DFT results

r2SCAN+U gives KMn$_{2}$O(HPO$_{4}$)(PO$_{4}$) in #11 a hole effective mass along [010] of 1.3 m0, a m* of holes at 16° from the c-axis of 4.0 m0 and a hole effective mass at 16° from the a* axis of 6.9 m0.
r2SCAN+rVV10 predicts that Tl$_{2}$RuBr$_{2}$Cl$_{4}$ in #12 has a valence-band hole effective mass at an angle of 4° to a of 1.7 m0, a hole effective mass along [010] of 2.2 m0 and a hole effective mass at 4° from the normal to the ab plane of 21 m0.
r²SCAN gives scheelite dysprosium orthovanadate a m* of holes parallel to the (001) plane of 2.2 m0 and a hole effective mass along the c axis of 9.7 m0.
r²SCAN gives Ba$_{2}$Cu(AsO$_{4}$)$_{2}$ in #2 a hole eff. mass (8° from [011]) of 25 m0 and a hole effective mass at 11° from the a* axis of 27 m0.
r2SCAN+rVV10 gives Hg2AsCl2 in C2/m a hole effective mass along the c axis of 0.99 m0, a hole effective mass along [010] of 1.1 m0 and a hole effective mass along a* of 4.1 m0.
r²SCAN gives Cs3Gd(PO4)2 in P21 a hole effective mass along [010] of 40 m0.
r2SCAN+rVV10 gives C12H12Cl3NO2 in P-1 a hole eff. mass (12° from [1$\bar{1}$0]) of 3.5 m0 and a valence-band hole effective mass at an angle of 21° to a of 26 m0.
r2SCAN+rVV10 gives sodium tetrachlorobismuthate (NaBiCl$_{4}$) in #15 a hole effective mass at 4° from the a* axis of 2.7 m0, a hole effective mass along [010] of 4.0 m0 and a m* of holes at 4° from the c-axis of 9.3 m0.
r²SCAN gives KYb(SO$_{4}$)$_{2}$ in #2 a hole effective mass along [010] of 3.7 m0 and a hole eff. mass (17° from [101]) of 42 m0.
r2SCAN+rVV10 predicts that C5H14N2O7Se2V in P21 has a hole effective mass along [010] of 1.8 m0 and a hole effective mass along the c axis of 1.8 m0.
r²SCAN gives Sr3B6O11(OH)2 in P-1 a valence-band hole effective mass at an angle of 4° to a of 5.0 m0 and a m$_{h}$* (7° from b*) of 10 m0.
r2SCAN+rVV10 predicts that Na2CdTeS in P3m1 has a m* of holes parallel to the (001) plane of 0.91 m0 and a hole effective mass along the c axis of 2.6 m0.
r²SCAN predicts that BaTiP$_{2}$S$_{8}$ in #147 has a m* of holes parallel to the (001) plane of 1.0 m0 and a hole effective mass along the c axis of 1.8 m0.
r2SCAN+U predicts that KVP2O7 in P21/c has a hole effective mass along [010] of 28 m0 and a hole effective mass at 7° from the normal to the ab plane of 31 m0.
r2SCAN+U+rVV10 predicts that alpha-VTeO$_{4}$ has a hole effective mass at 4° from the normal to the ab plane of 2.5 m0, a hole effective mass along [010] of 12 m0 and a valence-band hole effective mass at an angle of 4° to a of 22 m0.
r2SCAN+rVV10 predicts that C$_{8}$H$_{8}$Br$_{2}$ in #14 has a hole effective mass along [010] of 1.8 m0 and a hole eff. mass (8° from [10$\bar{1}$]) of 12 m0.